DFT results

La2Ru3Ge5 (Ibam), holes by r2SCAN+SOC (remark: The undoped crystal's own electrons and holes change the coefficient by 10 μV/K or more up to 10²¹ per cm³ at 300 K, up to 10²¹ at 600 K and up to 10²¹ at 900 K, and the second set's often at heavier doping and lower temperature too. Those values hang on the overlap, and on giving electrons and holes the same relaxation time. HSE06 gives these bands no gap) => Seebeck coefficient at 300 K (doping 1e+18 per cm³) 21 μV/K, Seebeck coefficient at 300 K (doping 1e+19 per cm³) 22 μV/K, Seebeck coefficient at 300 K (doping 1e+20 per cm³) 27 μV/K, Seebeck coefficient at 300 K (doping 1e+21 per cm³) 23 μV/K
ordered HgSe<sub>0.8</sub>S<sub>0.2</sub> (R3m), hole carriers by r2SCAN+SOC (remark: The undoped crystal's own electrons and holes change the coefficient by 10 μV/K or more up to 10¹⁹ per cm³ at 300 K, up to 10²⁰ at 600 K and up to 10²⁰ at 900 K, and the second set's often at heavier doping and lower temperature too. Those values, of which some even have their sign reversed, hang on the overlap, and on giving electrons and holes the same relaxation time. r2SCAN can close a real gap. HSE06 gives these bands no gap) => Seebeck coefficient at 300 K (doping 1e+18 per cm³) -56 μV/K, Seebeck coefficient at 300 K (doping 1e+19 per cm³) 54 μV/K, Seebeck coefficient at 300 K (doping 1e+20 per cm³) 104 μV/K, Seebeck coefficient at 300 K (doping 1e+21 per cm³) 50 μV/K
ordered BaTe<sub>0.5</sub>Se<sub>2.5</sub> (Cm), n-type carriers by HSE06+SOC => Seebeck coefficient at 300 K (doping 1e+18 per cm³) -384 μV/K, Seebeck coefficient at 300 K (doping 1e+19 per cm³) -194 μV/K, Seebeck coefficient at 300 K (doping 1e+20 per cm³) -73 μV/K, Seebeck coefficient at 300 K (doping 1e+21 per cm³) -52 μV/K
Ba<sub>2</sub>GaTe<sub>5</sub>Y (Cmc2<sub>1</sub>), hole carriers by HSE06+SOC => Seebeck coefficient at 300 K (doping 1e+18 per cm³) 411 μV/K, Seebeck coefficient at 300 K (doping 1e+19 per cm³) 227 μV/K, Seebeck coefficient at 300 K (doping 1e+20 per cm³) 103 μV/K, Seebeck coefficient at 300 K (doping 1e+21 per cm³) 19 μV/K
Zn2SnS4 (I-42m), holes by r2SCAN+SOC => Seebeck coefficient at 300 K (doping 1e+18 per cm³) 606 μV/K, Seebeck coefficient at 300 K (doping 1e+19 per cm³) 410 μV/K, Seebeck coefficient at 300 K (doping 1e+20 per cm³) 231 μV/K, Seebeck coefficient at 300 K (doping 1e+21 per cm³) 91 μV/K
KAs4O6Cl (P6/mmm), holes by HSE06+SOC => Seebeck coefficient at 300 K (doping 1e+18 per cm³) 690 μV/K, Seebeck coefficient at 300 K (doping 1e+19 per cm³) 492 μV/K, Seebeck coefficient at 300 K (doping 1e+20 per cm³) 295 μV/K, Seebeck coefficient at 300 K (doping 1e+21 per cm³) 112 μV/K
CaHfS<sub>3</sub> (Pnma), hole carriers by HSE06+SOC => Seebeck coefficient at 300 K (doping 1e+18 per cm³) 412 μV/K, Seebeck coefficient at 300 K (doping 1e+19 per cm³) 224 μV/K, Seebeck coefficient at 300 K (doping 1e+20 per cm³) 97 μV/K, Seebeck coefficient at 300 K (doping 1e+21 per cm³) 53 μV/K
O<sub>6</sub>PdSr<sub>2</sub>Ti (I4/m), n-type carriers by HSE06+SOC => Seebeck coefficient at 300 K (doping 1e+18 per cm³) -546 μV/K, Seebeck coefficient at 300 K (doping 1e+19 per cm³) -349 μV/K, Seebeck coefficient at 300 K (doping 1e+20 per cm³) -166 μV/K, Seebeck coefficient at 300 K (doping 1e+21 per cm³) -53 μV/K
AgNO<sub>2</sub> (Imm2), hole carriers by HSE06+SOC => Seebeck coefficient at 300 K (doping 1e+18 per cm³) 638 μV/K, Seebeck coefficient at 300 K (doping 1e+19 per cm³) 441 μV/K, Seebeck coefficient at 300 K (doping 1e+20 per cm³) 248 μV/K, Seebeck coefficient at 300 K (doping 1e+21 per cm³) 99 μV/K
AgCd<sub>2</sub>InSe<sub>4</sub> (I-42m), n-type carriers by HSE06+SOC => Seebeck coefficient at 300 K (doping 1e+18 per cm³) -212 μV/K, Seebeck coefficient at 300 K (doping 1e+19 per cm³) -71 μV/K
K3BP2 (C2/c), holes by r2SCAN+SOC => Seebeck coefficient at 300 K (doping 1e+18 per cm³) 583 μV/K, Seebeck coefficient at 300 K (doping 1e+19 per cm³) 388 μV/K, Seebeck coefficient at 300 K (doping 1e+20 per cm³) 213 μV/K, Seebeck coefficient at 300 K (doping 1e+21 per cm³) 89 μV/K
Cs<sub>2</sub>Pd<sub>3</sub>S<sub>4</sub> (Fmmm), n-type carriers by r2SCAN+SOC => Seebeck coefficient at 300 K (doping 1e+18 per cm³) -676 μV/K, Seebeck coefficient at 300 K (doping 1e+19 per cm³) -479 μV/K, Seebeck coefficient at 300 K (doping 1e+20 per cm³) -285 μV/K, Seebeck coefficient at 300 K (doping 1e+21 per cm³) -106 μV/K
Zr2Pd2InSb (I-42d), holes by HSE06+SOC => Seebeck coefficient at 300 K (doping 1e+18 per cm³) 583 μV/K, Seebeck coefficient at 300 K (doping 1e+19 per cm³) 386 μV/K, Seebeck coefficient at 300 K (doping 1e+20 per cm³) 200 μV/K, Seebeck coefficient at 300 K (doping 1e+21 per cm³) 76 μV/K
warwickite-type BMgO<sub>4</sub>Sc, n-type carriers by r2SCAN+SOC => Seebeck coefficient at 300 K (doping 1e+18 per cm³) -652 μV/K, Seebeck coefficient at 300 K (doping 1e+19 per cm³) -454 μV/K, Seebeck coefficient at 300 K (doping 1e+20 per cm³) -258 μV/K, Seebeck coefficient at 300 K (doping 1e+21 per cm³) -76 μV/K
HfMg<sub>3</sub>N<sub>6</sub>Ti<sub>2</sub> (C2/m), hole carriers by HSE06+SOC => Seebeck coefficient at 300 K (doping 1e+18 per cm³) 478 μV/K, Seebeck coefficient at 300 K (doping 1e+19 per cm³) 288 μV/K, Seebeck coefficient at 300 K (doping 1e+20 per cm³) 132 μV/K, Seebeck coefficient at 300 K (doping 1e+21 per cm³) 62 μV/K
LaO<sub>6</sub>PdSb (P-31c), n-type carriers by HSE06+SOC => Seebeck coefficient at 300 K (doping 1e+18 per cm³) -721 μV/K, Seebeck coefficient at 300 K (doping 1e+19 per cm³) -523 μV/K, Seebeck coefficient at 300 K (doping 1e+20 per cm³) -325 μV/K, Seebeck coefficient at 300 K (doping 1e+21 per cm³) -133 μV/K
AsS<sub>2</sub>Sb<sub>2</sub> (C2/m), hole carriers by r2SCAN+SOC (remark: The undoped crystal's own electrons and holes change the coefficient by 10 μV/K or more up to 10¹⁸ per cm³ at 600 K and up to 10¹⁹ at 900 K, and the second set's often at heavier doping and lower temperature too. Those values, of which some even have their sign reversed, hang on the gap, and on giving electrons and holes the same relaxation time. r2SCAN usually makes a gap too narrow. HSE06 gives these bands a gap of 0.59 eV) => Seebeck coefficient at 300 K (doping 1e+18 per cm³) 374 μV/K, Seebeck coefficient at 300 K (doping 1e+19 per cm³) 185 μV/K, Seebeck coefficient at 300 K (doping 1e+20 per cm³) 57 μV/K
grumiplucite (Bi<sub>2</sub>HgS<sub>4</sub>) (C2/m), hole carriers by HSE06+SOC => Seebeck coefficient at 300 K (doping 1e+18 per cm³) 442 μV/K, Seebeck coefficient at 300 K (doping 1e+19 per cm³) 252 μV/K, Seebeck coefficient at 300 K (doping 1e+20 per cm³) 109 μV/K, Seebeck coefficient at 300 K (doping 1e+21 per cm³) 83 μV/K
GaO<sub>4</sub>Sb (Cmmm), hole carriers by HSE06+SOC => Seebeck coefficient at 300 K (doping 1e+18 per cm³) 536 μV/K, Seebeck coefficient at 300 K (doping 1e+19 per cm³) 340 μV/K, Seebeck coefficient at 300 K (doping 1e+20 per cm³) 159 μV/K, Seebeck coefficient at 300 K (doping 1e+21 per cm³) 50 μV/K
Ag<sub>2</sub>F<sub>8</sub>PdSn (P-1), hole carriers by r2SCAN+SOC (remark: The undoped crystal's own electrons and holes change the coefficient by 10 μV/K or more up to 10¹⁸ per cm³ at 900 K, and the second set's often at heavier doping and lower temperature too. Those values hang on the gap, and on giving electrons and holes the same relaxation time. r2SCAN usually makes a gap too narrow. HSE06 gives these bands a gap of 2.94 eV; The holes are so heavy that they may hop rather than move in bands, which the calculation assumes) => Seebeck coefficient at 300 K (doping 1e+18 per cm³) 776 μV/K, Seebeck coefficient at 300 K (doping 1e+19 per cm³) 577 μV/K, Seebeck coefficient at 300 K (doping 1e+20 per cm³) 379 μV/K, Seebeck coefficient at 300 K (doping 1e+21 per cm³) 179 μV/K
O<sub>7</sub>P<sub>2</sub>PdSr (Imma), hole carriers by HSE06+SOC => Seebeck coefficient at 300 K (doping 1e+18 per cm³) 664 μV/K, Seebeck coefficient at 300 K (doping 1e+19 per cm³) 466 μV/K, Seebeck coefficient at 300 K (doping 1e+20 per cm³) 265 μV/K, Seebeck coefficient at 300 K (doping 1e+21 per cm³) 51 μV/K
Ag<sub>2</sub>O<sub>11</sub>Te<sub>4</sub> (P-1), n-type carriers by HSE06+SOC => Seebeck coefficient at 300 K (doping 1e+18 per cm³) -508 μV/K, Seebeck coefficient at 300 K (doping 1e+19 per cm³) -315 μV/K, Seebeck coefficient at 300 K (doping 1e+20 per cm³) -158 μV/K, Seebeck coefficient at 300 K (doping 1e+21 per cm³) -62 μV/K
Mg2ZnWN4 (I-42m), electrons by r2SCAN+SOC => Seebeck coefficient at 300 K (doping 1e+18 per cm³) -471 μV/K, Seebeck coefficient at 300 K (doping 1e+19 per cm³) -275 μV/K, Seebeck coefficient at 300 K (doping 1e+20 per cm³) -103 μV/K, Seebeck coefficient at 300 K (doping 1e+21 per cm³) -24 μV/K
Cs2PdI6 (Fm-3m), electrons by r2SCAN+SOC (remark: The undoped crystal's own electrons and holes change the coefficient by 10 μV/K or more up to 10¹⁹ per cm³ at 300 K, up to 10²⁰ at 600 K and up to 10²⁰ at 900 K, and the second set's often at heavier doping and lower temperature too. Those values hang on the gap, and on giving electrons and holes the same relaxation time. r2SCAN usually makes a gap too narrow. HSE06 gives these bands a gap of 0.40 eV) => Seebeck coefficient at 300 K (doping 1e+18 per cm³) -91 μV/K, Seebeck coefficient at 300 K (doping 1e+19 per cm³) -123 μV/K, Seebeck coefficient at 300 K (doping 1e+20 per cm³) -107 μV/K, Seebeck coefficient at 300 K (doping 1e+21 per cm³) -23 μV/K